crystal & system & theory & remark & standard Gibbs energy change at 25 °C [kJ mol⁻¹] \\
\hline
aqueous conversion of [CoF3(H2O)3]⁻ (octahedral, quartet) to [CoF3(H2O)2]⁻ (trigonal bipyramidal, quartet) & any H2O consumed or released counted as liquid water & ωB97M-V/SMD//B3LYP-D4 with 12 explicit outer waters and a learned potential's vibrations & not checked against measurements; unsure by about 10 kJ/mol & 35.0 \\
the aqueous conversion of [Hg(C2H5NO2)(OH)]⁺ (distorted T-shaped, singlet, ligand bound by 1 amine N and 1 carboxyl O, protonated at carboxyl O) to [Hg(C2H5NO2)(OH)]⁺ (linear, singlet, ligand bound by 1 carboxyl O, protonated at amine N) & ligand, in any protonation state: glycinate & LC-ωPBE-D3(BJ)/SMD//B3LYP-D4 with no outer waters & not checked against measurements & 2.1 \\
aqueous conversion of [Ru(C3H6NO2)(H2O)4]²⁺ (octahedral, doublet, ligand bound by 1 amine N and 1 carboxyl O) to [Ru(C3H7NO2)(OH)(H2O)3]²⁺ (octahedral, doublet, ligand bound by 1 amine N and 1 carboxyl O, protonated at carboxyl O) & balanced by liquid water; ligand, in any protonation state: β-alaninate & PBE0-D3(BJ)/SMD//B3LYP-D4 with no outer waters & not checked against measurements & 6.3 \\
the aqueous conversion of [GeCl4(OH)(H2O)]⁻ (octahedral, singlet) to [GeCl4(OH)]⁻ (trigonal bipyramidal, singlet) & balanced by liquid water & LC-ωPBE-D3(BJ)/SMD//B3LYP-D4 with no outer waters & not checked against measurements & -28.3 \\
the aqueous conversion of [La(HO2)(H2O)7]²⁺ (distorted capped square antiprismatic, singlet, ligand bound by 1 O and 1 OH, protonated at coordinated O) to [La(HO2)(H2O)6]²⁺ (dodecahedral, singlet, ligand bound by 1 O and 1 OH, protonated at coordinated O) & balanced by liquid water; ligand, in any protonation state: peroxide & PBE0-D3(BJ)/SMD//B3LYP-D4 with no outer waters & not checked against measurements & -3.3 \\
aqueous conversion of [Cu(H3SiO4)2(H2O)4] (octahedral, doublet, ligand bound by 2 O, protonated at O ×6) to [Cu(H3SiO4)2(H2O)2] (square planar, doublet, ligand bound by 2 O, protonated at O ×6) & balanced by liquid water; ligand, in any protonation state: silicate & PBE0-D3(BJ)/SMD//B3LYP-D4 with no outer waters & not checked against measurements & -19.0 \\
aqueous conversion of [Ce(C4H4O6)(H2O)6]⁺ (dodecahedral, doublet, ligand bound by 2 carboxyl O, protonated at alcohol O ×2) to [Ce(C4H4O6)(H2O)5]⁺ (dodecahedral, doublet, ligand bound by 1 alcohol OH and 2 carboxyl O, protonated at alcohol O and coordinated alcohol O) & balanced by liquid water; ligand, in any protonation state: L-tartrate & r2SCAN-D4/SMD//B3LYP-D4 with no outer waters & not checked against measurements; Ce's f orbital was held fixed, which can move it by several kJ/mol & 6.3 \\
aqueous conversion of [WO2(O2)(OH)]⁻ (roughly trigonal bipyramidal, singlet, ligand bound by 2 O) to [WO(O2)(OH)3]⁻ (pentagonal pyramidal, singlet, ligand bound by 2 O) & balanced by liquid water; ligand, in any protonation state: peroxide & LC-ωPBE-D3(BJ)/SMD//B3LYP-D4 with no outer waters & not checked against measurements & 28.7 \\
aqueous conversion of [Zn(HO2)(OH)(H2O)3] (distorted trigonal bipyramidal, singlet, ligand bound by 1 O, protonated at O) to [Zn(HO2)(OH)(H2O)2] (tetrahedral, singlet, ligand bound by 1 O, protonated at O) & balanced by liquid water; ligand, in any protonation state: peroxide & ωB97M-V/SMD//B3LYP-D4 with no outer waters & not checked against measurements & -4.7 \\
aqueous conversion of [Sn(C6H4O2)(H2O)2] (seesaw, singlet, ligand bound by 2 phenolic O) to [Sn(C6H4O2)(H2O)] (trigonal pyramidal, singlet, ligand bound by 2 phenolic O) & balanced by liquid water; ligand, in any protonation state: catecholate & ωB97M-V/SMD//B3LYP-D4 with 12 explicit outer waters and a learned potential's vibrations & not checked against measurements; unsure by about 10 kJ/mol & 14.0 \\
the aqueous conversion of [Fe(C4H5NO4)(H2O)3]⁺ (octahedral, sextet, ligand bound by 1 amine N and 2 carboxyl O) to [Fe(C4H6NO4)(OH)(H2O)2]⁺ (octahedral, sextet, ligand bound by 1 amine N and 2 carboxyl O, protonated at carboxyl O) & balanced by liquid water; ligand, in any protonation state: iminodiacetate & LC-ωPBE-D3(BJ)/SMD//B3LYP-D4 with no outer waters & not checked against measurements & 19.0 \\
aqueous conversion of [GeCl3(OH)2]⁻ (trigonal bipyramidal, singlet) to [GeCl3(OH)2(H2O)]⁻ (octahedral, singlet) & any H2O consumed or released counted as liquid water & PBE0-D3(BJ)/SMD//B3LYP-D4 with no outer waters & not checked against measurements & 32.4 \\
aqueous conversion of [Co(C5H8NO2)(H2O)4]⁺ (octahedral, quartet, ligand bound by 1 amine N and 1 carboxyl O) to [Co(C5H8NO2)(H2O)3]⁺ (trigonal bipyramidal, quartet, ligand bound by 1 amine N and 1 carboxyl O) & balanced by liquid water; ligand, in any protonation state: L-prolinate & ωB97M-V/SMD//B3LYP-D4 with no outer waters & not checked against measurements & 17.4 \\
the aqueous conversion of [MnF5]²⁻ (square pyramidal, quintet) to [MnF5(H2O)]²⁻ (octahedral, quintet) & balanced by liquid water & LC-ωPBE-D3(BJ)/SMD//B3LYP-D4 with no outer waters & not checked against measurements & 12.0 \\
aqueous conversion of [CuI(H2O)3] (distorted tetrahedral, singlet) to [CuI(H2O)] (linear, singlet) & any H2O consumed or released counted as liquid water & r2SCAN-D4/SMD//B3LYP-D4 with no outer waters & not checked against measurements & -4.9 \\
aqueous conversion of [Sr(C2H4NO2)(H2O)7]⁺ (dodecahedral, singlet, ligand bound by 1 carboxyl O) to [Sr(C2H4NO2)(H2O)6]⁺ (square antiprismatic, singlet, ligand bound by 1 amine N and 1 carboxyl O) & balanced by liquid water; ligand, in any protonation state: glycinate & ωB97M-V/SMD//B3LYP-D4 with no outer waters & not checked against measurements & 3.2 \\